First-principles data

Calculations on Y3InB (Pm-3m) with r2SCAN meta-GGA yield a bulk modulus of 62 GPa. With r2SCAN+rVV10, we obtain for orthorhombic CsNa2TaS4 (cesium sodium tantalum sulfide) (Ama2) a net moment of 0.0 μB per atom.